{"formula": "monoclinic hafnium oxide", "case": "defect pair of scandium replacing hafnium and tantalum replacing hafnium, charge -1, spin 1/2, about C1 symmetry, nucleus: O with 3 Hf at 2.13 to 2.25 Å and 1 Ta at 2.18 Å, 2.18 Å from the atom with the most spin", "xc": "HSE06", "Fermi contact hyperfine coupling a_iso of ¹⁷O [MHz]": 0.58, "anisotropic part b of the ¹⁷O hyperfine interaction (A∥ = a_iso + 2b) [MHz]": -4.26, "integrated spin magnetization in the atom's Voronoi volume [electrons]": 0.042, "integrated p spin density inside the atomic PAW sphere [electrons]": 0.009}
{"formula": "alpha-Al2O3", "sg": "R-3c", "case": "Cl on O's site next to Y on Al's site, charge +2, spin 1/2, about C1 symmetry, nucleus: O with 3 Al at 1.86 to 1.94 Å and 1 Y at 2.09 Å, 2.2 Å from the atom with the most spin", "xc": "HSE06", "Fermi contact hyperfine coupling a_iso of ¹⁷O [MHz]": -52.1, "anisotropic part b of the ¹⁷O hyperfine interaction (A∥ = a_iso + 2b) [MHz]": -31.5, "¹⁷O quadrupole coupling constant [MHz]": -2.82, "asymmetry parameter η": 0.59, "integrated spin magnetization in the atom's Voronoi volume [electrons]": 0.181, "net s-electron spin within the atom's projector augmented-wave sphere [electrons]": 0.008}